Simulation summary

The initial uptake of (tert-butylimido)tris(dimethylamido)tantalum after the inhibitor aniline (100 Pa; a full layer wherever it stays) on clean Ru(0001) vs. amorphous SiO2 with 4.1 OH/nm² (precursor partial pressure 10 Pa) was studied in transition-state theory on r2SCAN+rVV10 (no better than guessing on published processes) (remark: this method missed its lab check on sticking probabilities; first steps on ideal surfaces, not a film's selectivity; one patch of a glass that a learned potential made; the slab has a lower form; this approach missed its lab check on selectivity; uptake on Ru(0001) is rough), where its log10 of the uptake selectivity for Ru(0001) over SiO2 (ratio of rates) at 150 °C equals -4.3, its log10 of the uptake selectivity for Ru(0001) over SiO2 (ratio of rates) at 250 °C equals -5.6 and its log10 of the uptake selectivity for Ru(0001) over SiO2 (ratio of rates) at 350 °C equals -6.3.